Within r2SCAN meta-GGA, one impact of a neutral 15 eV Ar atom on (2×1)-reconstructed silicon (100) surface with one hydrogen atom bonded to each dimer atom (impinging along the normal, 0.1 Å off the middle of the widest gap between top atoms, lateral distances 1.91 Å to Si sitting 1.2 Å below the top and 0.15 Å to Si sitting 2.5 Å below the top, 0 K slab, when the force on the projectile peaks) (remark: not checked against measurements; one trajectory, not a mean) is found to have a potential energy (relative to the slab at rest and the projectile far away) of 9.36 eV.
Within r2SCAN+rVV10 on r2SCAN geometries, one impact of a neutral 50 eV Ar atom on amorphous Al₂O₃ with fluorine, reconstructed (perpendicular impact, aimed 0.41 Å laterally from an Al atom 1.6 Å beneath the top and 1.94 Å from an O atom 0.8 Å beneath the top, 0 K slab, at the instant of greatest force on the projectile) (remark: not checked against measurements; one trajectory, not a mean; a learned potential made the glass) is found to have a potential energy (relative to the slab at rest and the projectile far away) of 25.26 eV.
Within RPBE on r2SCAN geometries, one impact of a neutral 50 eV Ar atom on β-Si₃N₄(0001) slab carrying 6.0 NH₂ and 6.0 NH per square nanometer (incident along the normal, aimed at a point 0.1 Å from the highest Si atom, on a line that passes 0.52 Å from H 0.9 Å above the top and 0.98 Å from N at the top, slab at 0 K, at the moment of the greatest force on the projectile) (remark: not checked against measurements; one trajectory, not a mean) is found to have a potential energy (relative to the slab at rest and the projectile far away) of 24.15 eV.
One impact of a neutral 25 eV Ar atom on initially bare TiN(100), after 11.2 exchanges per nm² of N for 2 O (incident along the normal, aimed at a point 0.1 Å from the highest Ti atom, on a line that passes 0.10 Å from Ti at the top and 1.69 Å from O 0.4 Å above the top, slab at 0 K, at the moment of the greatest force on the projectile) was studied in r2SCAN meta-GGA (remark: not checked against measurements; one trajectory, not a mean), where its potential energy (relative to the slab at rest and the projectile far away) equals 15.82 eV.